## YHfP2, (11-20) film, about 8 Å thick (on the ordered crystal's own axes), with Lu for the outermost Y
DFT (PBEsol) results
WF: 3.94 eV

## ZrTi2WN2(010) slab (space group No. 38), 13.8 Å film
DFT (r2SCAN) results
WF: 3.55 eV

## Ti3Se4(010) slab (space group No. 12), 3.5 Å film
DFT (PBEsol) results
WF: 4.56 eV

## Hf5Pd3(110) slab (space group No. 123), 9.1 Å film
hybrid DFT (HSE06) results
WF: 3.81 eV

## WMnNi2(100) slab (space group No. 139), 5.3 Å film
DFT (r2SCAN) results
WF: 4.44 eV

## Ta4Ga2N(100) slab (space group No. 55), 10.8 Å film
r²SCAN+SOC results
WF: 4.41 eV

## Mn5Fe2(001) slab (space group No. 15), 9.4 Å film
DFT (PBEsol) results
remark: doubtful
WF: 4.23 eV

## BaZnSi(11-20) slab (space group No. 194), 8.6 Å film
DFT (PBEsol) results
WF: 3.03 eV

## CoNiCu2 (space group P3m1), (11-20) surface, 3.7 Å film
DFT (PBEsol) results
WF: 4.55 eV

## In3Sb2(10-10) slab (space group No. 164), 12.7 Å film
r²SCAN+SOC results
WF: 4.30 eV

## NbPtGe(010) slab (space group No. 11), 7.8 Å film
DFT (r2SCAN) results
WF: 4.56 eV

## La2CoPtO6(010) slab (space group No. 14), 8.7 Å film
DFT (PBEsol) results
WF: 4.80 eV

## V5Al(100) slab (space group No. 65), 8.6 Å film
DFT (r2SCAN) results
WF: 5.01 eV

## YRuO3(100) slab (space group No. 62), 11.6 Å film
DFT (PBEsol) results
remark: doubtful
WF: 4.22 eV

## SrRhPdP2(100) slab (space group No. 119), 8.3 Å film
DFT (PBEsol) results
WF: 3.76 eV

## CaCuAs(11-20) slab (space group No. 187), 8.1 Å film
DFT (PBEsol) results
WF: 3.62 eV